1. LaRu3C2 in P6/mmm, neutral O interstitial, 36-atom cell: GGA-PBE maximum host-atom displacement Δr_max 0.693 Å
2. B1 sodium fluoride, neutral native F interstitial (F(i)), cell size N_atoms = 32: GGA-PBEsol maximum host-atom displacement Δr_max 0.882 Å
3. ordered Sn0.5Si0.5O2 in Cmmm, neutral O vacancy (VO) (3-fold site), cell size N_atoms = 24: GGA-PBEsol maximum host-atom displacement Δr_max 0.239 Å
4. MoSi3C4 in P3m1, neutral C interstitial, 32-atom cell: GGA-PBE maximum host-atom displacement Δr_max 0.388 Å
5. calcium chloride (CaCl2) in Fm-3m, neutral O interstitial defect (O(i)), cell size N_atoms = 24: r²SCAN maximum host-atom displacement Δr_max 0.693 Å
6. CsCl-type RuSi in Pm-3m, neutral C interstitial defect (C(i)), cell size N_atoms = 32: GGA-PBEsol maximum host-atom displacement Δr_max 0.333 Å
7. CGe3Si4 in Amm2, neutral Si vacancy (VSi) (next to 1 C), cell size N_atoms = 32: GGA-PBEsol maximum host-atom displacement Δr_max 0.696 Å
8. TaTe4W in P-6m2, neutral O interstitial defect (O(i)), cell size N_atoms = 24: rev-vdW-DF2 maximum host-atom displacement Δr_max 0.168 Å
9. CHf2O in R-3m, neutral N interstitial defect (N(i)), cell size N_atoms = 28: GGA-PBEsol maximum host-atom displacement Δr_max 1.968 Å
10. zinc-blende InAs in F-43m, neutral As interstitial, 32-atom cell: GGA-PBE maximum host-atom displacement Δr_max 1.364 Å
11. ordered Hf0.25Zr0.75O2 in Amm2, neutral O vacancy (VO) (site 3 of 6), cell size N_atoms = 24: r²SCAN maximum host-atom displacement Δr_max 0.079 Å
12. Li16NbOP8Ta in R3, neutral Cu interstitial defect (Cu(i)), cell size N_atoms = 27: GGA-PBEsol maximum host-atom displacement Δr_max 2.143 Å
13. CGeSiSn in P3m1, neutral Si vacancy (VSi) (next to 1 C), cell size N_atoms = 32: r²SCAN maximum host-atom displacement Δr_max 0.239 Å
14. InGa3Se4 in P3m1, neutral Se interstitial, 32-atom cell: PBE+D3(BJ) maximum host-atom displacement Δr_max 1.212 Å
15. ordered Mg0.5Zn0.5O in P-4m2, neutral H interstitial defect (H(i)), cell size N_atoms = 32: LDA maximum host-atom displacement Δr_max 0.282 Å
16. ordered In0.5Al0.5P in P-4m2, neutral native P interstitial (P(i)), cell size N_atoms = 32: GGA-PBE maximum host-atom displacement Δr_max 1.018 Å
17. ordered In0.75Ga0.25P0.125As0.875 in Pm, neutral Li interstitial defect (Li(i)), cell size N_atoms = 32: r²SCAN maximum host-atom displacement Δr_max 0.085 Å
18. C3GeSi3Sn in P3m1, neutral Cu interstitial defect (Cu(i)), cell size N_atoms = 32: GGA-PBEsol maximum host-atom displacement Δr_max 0.945 Å
19. BNaPt3 in P6/mmm, neutral H interstitial defect (H(i)), cell size N_atoms = 30: r²SCAN maximum host-atom displacement Δr_max 0.098 Å
20. C5PbSi4 in R3m, neutral native Pb interstitial (Pb(i)), cell size N_atoms = 30: GGA-PBE maximum host-atom displacement Δr_max 1.540 Å
21. ordered Hf0.75Zr0.25O2 in Pmm2, neutral Li interstitial defect (Li(i)), cell size N_atoms = 24: GGA-PBEsol maximum host-atom displacement Δr_max 0.205 Å
22. MgZnSi2N4 in P21, neutral Si-on-N antisite (site 2 of 4), 32-atom cell: GGA-PBE maximum host-atom displacement Δr_max 0.369 Å
23. C5Pb2Si3 in C2, neutral native Pb interstitial (Pb(i)), cell size N_atoms = 30: GGA-PBE maximum host-atom displacement Δr_max 2.247 Å
24. tetragonal perovskite barium titanate, neutral native Ti interstitial (Ti(i)), -1% biaxial strain in the (001) plane, 40-atom supercell: GGA-PBE maximum host-atom displacement Δr_max 0.572 Å
25. ordered Ga0.5Al0.5N in P3m1, neutral native N interstitial (N(i)), cell size N_atoms = 48: GGA-PBEsol maximum host-atom displacement Δr_max 0.703 Å
26. Sb3ScSe4Te2 in Cm, neutral H interstitial defect (H(i)), cell size N_atoms = 30: r2SCAN+D3(BJ) maximum host-atom displacement Δr_max 0.212 Å
27. AlInN6Sc4 in C2/m, neutral F interstitial defect (F(i)), cell size N_atoms = 48: r²SCAN maximum host-atom displacement Δr_max 0.586 Å
28. In6SSe5 in P1, neutral Li interstitial defect (Li(i)), cell size N_atoms = 36: r2SCAN+D3(BJ) maximum host-atom displacement Δr_max 0.253 Å
29. GeSi2C2Sn in P3m1, neutral C vacancy (next to 1 Si), 24-atom cell: GGA-PBEsol maximum host-atom displacement Δr_max 0.446 Å
30. ordered Ga0.5Al1.5O3 in R3, neutral Li interstitial defect (Li(i)), cell size N_atoms = 40: GGA-PBEsol maximum host-atom displacement Δr_max 0.291 Å
31. ordered Hf0.8Zr0.2N in C2/m, neutral H interstitial defect (H(i)), cell size N_atoms = 30: r²SCAN maximum host-atom displacement Δr_max 0.117 Å
32. aluminum (Al), neutral H interstitial defect (H(i)), cell size N_atoms = 27: GGA-PBE maximum host-atom displacement Δr_max 0.105 Å